orthorhombic SrCuOS [Cmcm]
functional: PBEsol
average DOS within approximately ±0.2 eV of the Fermi level: 0.185 states/eV per atom
G<sub>Hill</sub>: 31.43 GPa
VRH-averaged elastic modulus E: 80.83 GPa

tetragonal Cu<sub>2</sub>MnSnS<sub>4</sub> (copper manganese tin sulfide) [I-42m], at the lattice parameters of Cu<sub>2</sub>MnSnSe<sub>4</sub>
functional: PBEsol
remark: doubtful
average DOS within approximately ±0.2 eV of the Fermi level: 0.114 states/eV per atom
spin polarization ratio near the Fermi energy: 21.31 %

TaMoSe<sub>4</sub>, isolated sheet
functional: MS2
average DOS within approximately ±0.2 eV of the Fermi level: 0.550 states/eV per atom

Li2Pd [R3m]
functional: PW91
average DOS within approximately ±0.2 eV of the Fermi level: 0.327 states/eV per atom
average band velocity magnitude at E<sub>F</sub>: 7.848 10⁵ m/s